{"formula": "Si6 V2 W1", "sg": "No. 21", "case": "(001) face, 19.1 Å film", "xc": "OFR2", "work function [eV]": 4.12}
{"formula": "Nb2Te3", "sg": "C2/m", "case": "(100) surface, 12.4 Å film", "xc": "optB88-vdW", "work function [eV]": 4.67}
{"formula": "Ca1 In1 Zn1", "sg": "No. 189", "case": "(101̄0) face, 6.3 Å film", "xc": "vdW-DF2", "work function [eV]": 3.28}
{"formula": "Pd3 Se2", "sg": "No. 63", "case": "(100) face, 5.4 Å film", "xc": "LDA", "work function [eV]": 5.17}
{"formula": "Ti3WRu2", "sg": "P4/mmm", "case": "(110) surface, 8.7 Å film", "xc": "r2SCAN", "work function [eV]": 4.60}
{"formula": "MgYNi2Ga2", "sg": "P-3m1", "case": "(11-20) surface, 4.2 Å film", "xc": "PBEsol", "work function [eV]": 3.90}
{"formula": "ordered Zr₀.₆Ti₀.₄N", "sg": "No. 139", "case": "(110) face, 8.9 Å film", "xc": "HSE03", "work function [eV]": 2.00}
{"formula": "In2 La1 Pd1", "case": "(001)-oriented slab, about 11 Å thick", "xc": "PBEsol", "work function [eV]": 3.90}
{"formula": "Ni4 Pd4 Rh1", "sg": "No. 139", "case": "(110) face, 5.6 Å film", "xc": "PBEsol", "work function [eV]": 5.00}
{"formula": "Ca1 S2 Y1", "sg": "No. 194", "case": "(112̄0) face, 3.9 Å film", "xc": "r2SCAN", "work function [eV]": 2.77}
{"formula": "Al2 Ru3 W1", "case": "(110)-oriented slab, about 8 Å thick ({110} on the underlying cubic axes), with Ga for the outermost Al", "xc": "HSE06", "work function [eV]": 4.88}
{"formula": "Ti4RuAg", "sg": "P4/mmm", "case": "(110) surface, 8.5 Å film", "xc": "r²SCAN+D3(BJ)-ATM", "work function [eV]": 4.12}
{"formula": "Ru2 V1 Zn1", "sg": "No. 225", "case": "(110) face, 8.4 Å film", "xc": "vdW-DF-cx", "work function [eV]": 4.90}
{"formula": "Al3 Nb1 Pd2", "sg": "No. 123", "case": "(101) face, 14.1 Å film", "xc": "r2SCAN", "work function [eV]": 4.45}
{"formula": "Ge2 La1 Rh1", "sg": "No. 63", "case": "(001) face, 4.3 Å film", "xc": "vdW-DF2", "work function [eV]": 3.80}
{"formula": "Ta4VMo", "case": "(110) film, about 9 Å thick, with Nb for the outermost V", "xc": "PBEsol", "work function [eV]": 4.79}